First-principles data

C15 Laves phase BaRh2 / r²SCAN / ε″ (interband, 3 eV): 11 / ε″ (interband, 5 eV): 8.1
Al1 Ga1 Hf2 in Amm2, orthorhombic / r²SCAN / ε″ (interband, 3 eV): 13 / ε″ (interband, 5 eV): 12